DFT results

| compound | space group | system | method | result |
|---|---|---|---|---|
| rhombohedral AlCu6Ir | R-3m | biaxially strained by -3% in the (0001) plane, cell otherwise fixed | r2SCAN meta-GGA | density of states within about 0.2 eV of the Fermi level 0.467 states/eV per atom; energy relative to the unstrained cell 32.78 meV/atom; mean in-plane stress, positive in tension -14.92 GPa |
| hexagonal BN | P-6m2 | (0001) biaxial strain, ε = +2% | GFN1-xTB (tight binding) | lowest optical phonon at the zone centre (negative if imaginary) 14.44 cm⁻¹ |
| rhombohedral CuCoMn2Sb2 | R3m | - | DFT (PBE) | volume 18 Å³ per atom |
| InGaNAs | R3m | - | r2SCAN meta-GGA | volume 19 Å³ per atom |
| Hf2S3Se | - | sheet | DFT (PBEsol) | electron affinity 5.2 eV |
| trigonal MoW2TiS8 | P3m1 | -3% uniaxial strain parallel to [11-20] | optB88-vdW | volume 18 Å³ per atom |
| trigonal Nb6Zr2C3N5 | P3m1 | (0001) biaxial strain, ε = -3% | DFT (PBE) | strain normal to the (0001) plane 1.705 % |
| cubic TaK2SbO6 | Fm-3m | P = 9 GPa | HSE06@PBE | calculated smallest direct gap 4.765 eV |